Q: What does HSE06-D3(BJ)//r2SCAN+rVV10 give for a neutral Ga atom on Si's site in bromine-covered silicon (001) 2×1 surface (lateral cell area of 2.36 nm²) (remark: r2SCAN+rVV10 missed its lab check; its electronic state is in doubt)?
A: The E(top layer) − E(layer 9) is -0.24 eV, the second-layer (first subsurface layer) segregation energy, referenced to the ninth layer, negative if favourable is -0.01 eV, the segregation energy from the ninth to the third atomic layer (between the dimer rows), negative if favourable is -0.13 eV, the third-layer segregation energy under a dimer row, referenced to the ninth layer, negative if favourable is 0.15 eV, the energy change on moving the atom from the ninth to the fourth layer, between dimer rows is -0.09 eV and the E(layer 4, under a dimer row) − E(layer 9) is 0.09 eV.

Task: estimate the HSE06-D3(BJ)//r2SCAN+rVV10 result for the etch step (*Ge)GeH3 → *GeH + GeH2(g) (GeH2 leaving; once the site has reacted with 2 H2) on H-terminated Ge(111) (one H per surface Ge atom) (1.25 nm² slab model) (remark: its k-points omit Γ, so the gap may be too wide).
Answer: theoretical electronic gap of the starting thin slab model, counting surface states 1.88 eV, vacuum-referenced highest occupied eigenvalue of the slab prior to the step -4.91 eV and slab LUMO energy vs. vacuum before the reaction step -3.04 eV